The etch step CF4(g) → CF3 (on 3 Mo) + F (on 3 Mo) (CF4 breaking its C-F bond) on pristine Mo(110) surface (1.12 nm² cell) was studied in RPBE//r²SCAN+rVV10 (remark: not checked against measurements), where its binding energy of the reactant on the surface before reaction (negative if bound) equals 0.16 eV and its reaction energy from the separated reactants to the product equals -1.01 eV.
Within r²SCAN+rVV10//rev-vdW-DF2, cyclo[CCHCHCHCH] adsorbed on Al/Co-terminated CoAl(110) (remark: the same calculation in rev-vdW-DF2 missed its lab check; the slab's lower magnetic state isn't used) is found to have a formation energy with CH4(g) and H2(g) as reference states of 6.30 eV.